DFT results

antipolar orthorhombic (Pbca) ZrO2 with La on 12.5% of the cation sites and compensating vacancies on 3.12% of the O sites, stress-free, one quasi-random Zr28La4O62 cell
functional: r²SCAN+rVV10
average QTAIM atomic charge of La: 2.15 e
average QTAIM atomic charge of Zr: 2.68 e
average QTAIM atomic charge of O: -1.35 e

single antimony atom substituted into the niobium lattice 4.6 Å beneath the (110) face
functional: rev-vdW-DF2
remark: this method missed its lab check on pure metals
E_form(Sb_Nb) with respect to SbH3(g) − 3/2 H2(g) and solid Nb: -2.30 eV